Simulation summary

F6 Ir1 Li1 (space group R-3), sodium-for-lithium substitution, on 1 of 4 sublattice sites; DFT-HSE06; net spin magnetization integrated over the cell 7.998 μB; largest local magnetic moment (spin contribution) 1.397 μB